Simulation summary

crystal; space group; case; method; remark; result
C10H8N6Se2Zn; Cmce; (001) surface, ending in Se over C, N (out of C2N3) and Zn, from the bulk band edges; HSE06; -; electron affinity (EA) 4.82 eV
GaNbO4 (gallium orthoniobate); C2/m, no. 12; F substitutional on O, site 4i at 0.14 0 0.02; r2SCAN with HSE06 band edges; further charges may be stable; "E_ZPL (hole capture, initial charge 0) 4.09 eV; relaxation energy for hole capture in charge state 0 0.72 eV; average phonon energy for hole capture in charge state 0 91 meV; lower bound on the Huang–Rhys factor S for hole capture in charge state 0 7.9; classical barrier ΔEb for non-radiative hole capture in the 0 charge state 3.98 eV; luminescence band maximum for radiative capture of a hole by the defect with charge 0 3.38 eV"
Ge5Si11(010) surface; P1, no. 1; Ge-terminated, with Si and Ge beneath, from the bulk band edges; HSE06; -; electron affinity (EA) 4.06 eV
MgAuGa(11-21) surface; P-62m, no. 189; terminated by 2 Au, with 2 Mg beneath; r²SCAN; -; WF 3.98 eV
alpha-silver gallate; R-3m, no. 166; O vacancy; HSE06; further charges may be stable; "charge-state transition level (2+/+) referenced to the VBM 0.94 eV; charge-state transition level (2+/+) under the CBM 1.08 eV; charge-state transition level (+/0) referenced to the VBM 1.39 eV; charge-state transition level (+/0) under the CBM 0.63 eV"
2H-aluminium nitride; -; pair made of a B substitutional on Al and the Al vacancy; r²SCAN; B_Al–v_Al can rearrange into a lower defect; "charge-state transition level (+/0) referenced to the VBM 0.41 eV; charge-state transition level (0/-) referenced to the VBM 1.49 eV; charge-state transition level (-/2-) referenced to the VBM 2.05 eV; charge-state transition level (2-/3-) referenced to the VBM 2.44 eV"
HfO2 (hafnium(IV) oxide); Pca21, no. 29; F substitutional on O, site 4a at 0.13 0.43 0.36; r2SCAN with HSE06 band edges; -; "E_ZPL (hole capture, initial charge 0) 5.41 eV; relaxation energy for hole capture in charge state 0 1.05 eV; average phonon energy for hole capture in charge state 0 60 meV; lower bound on the Huang–Rhys factor S for hole capture in charge state 0 17.6; classical barrier ΔEb for non-radiative hole capture in the 0 charge state 4.49 eV; luminescence band maximum for radiative capture of a hole by the defect with charge 0 4.35 eV"
Bi6WO12; R-3, no. 148; -; r2SCAN+rVV10 with HSE06 band edges; -; "p-type pinning level above the valence band edge 0.84 eV; n-type doping limit below the CBM 1.10 eV"
zinc-blende gallium monoarsenide; -; pair made of a Se substitutional on As and the As vacancy; r²SCAN; "Se_As–v_As can rearrange into a lower defect; v_As can rearrange into a lower defect"; Eb (positive = bound) for Se_{As}^+ + V_{As}^+ → (Se_{As}-V_{As})^2+ -0.06 eV
Ag2RuO2F4(110) surface; C2/m, no. 12; F-terminated, with Ag beneath, from the bulk band edges; HSE06; -; electron affinity (EA) 5.53 eV
Cu2CdGeTeSe3; Cm, no. 8; Mg substitutional on Cu; HSE06; further charges may be stable; "charge-state transition level (+/0) referenced to the VBM 0.80 eV; charge-state transition level (+/0) under the CBM 0.00 eV"
wurtz-stannite Cu2MgSiS4; -; P substitutional on Si; r2SCAN with HSE06 band edges; -; "E_ZPL (hole capture, initial charge 0) 1.70 eV; relaxation energy for hole capture in charge state 0 0.46 eV; average phonon energy for hole capture in charge state 0 35 meV; lower bound on the Huang–Rhys factor S for hole capture in charge state 0 13.2; classical barrier ΔEb for non-radiative hole capture in the 0 charge state 0.83 eV; luminescence band maximum for radiative capture of a hole by the defect with charge 0 1.24 eV"
C11H13ClN2O2; P21, no. 4; F substitutional on O, site 2a at 0.41 0.21 0.93, in equilibrium with the phases into which the crystal would decompose; r2SCAN+rVV10 with HSE06 band edges; -; "formation energy in the +1 charge state with the Fermi level at the valence band maximum 1.54 eV; formation energy in the 0 charge state with the Fermi level at the valence band maximum 2.73 eV; formation energy in the -1 charge state with the Fermi level at the valence band maximum 6.07 eV"
4H-carborundum; -; F substitutional on C; r²SCAN; -; "metastable charge-state transition level (3+/2+) referenced to the VBM 0.76 eV; metastable charge-state transition level (2+/+) referenced to the VBM 0.67 eV"
La2Mn3Cu9P7; P-6, no. 174; -; r²SCAN; -; total magnetic moment per atom 0.23 μ_B/atom
SrSiO3 (strontium metasilicate); Pm-3m, no. 221; (210) surface, terminated by half a plane of SrO, with SiO2 beneath, from the bulk band edges; r²SCAN; -; ionization potential 5.04 eV